Calculated properties

| formula | case | theory | remark | Gibbs energy barrier at 25 °C (largest rise from the reactants or any minimum reached first) [kJ/mol] |
|---|---|---|---|---|
| aqueous Zr-O scission with HF as the etching species (Zr(OH)3-OZr(OH)3 cluster for ZrO2) | 6 further explicit waters, etchant at 1 mol/L, a second alternative to the lowest path found, a path on which the metal first binds the new group | PBE0-D3(BJ)/SMD//B3LYP-D4 | this method missed its lab check; the metal has fewer neighbors than in many solids, so may react far more easily than its film; the metal may hold too few waters; ωB97M-V's barriers on metals are below measured ones; forms with a further bridge, which can be much lower, were left out | 46.1 |